Simulation summary

1. A15 Nb3Os in Pm-3n, +2% uniaxial strain along [001], other dimensions held: DFT-PBE density of states within about 0.2 eV of the Fermi energy 0.689 states/eV per atom, total energy per atom referenced to zero strain 8.152 meV atom⁻¹, σ (uniaxial, tension positive) 7.994 GPa
2. CrN in P-6m2: PW91 density of states within about 0.2 eV of the Fermi energy 0.713 states/eV per atom, mean magnitude of the group velocity on the Fermi surface 3.284 10⁵ m/s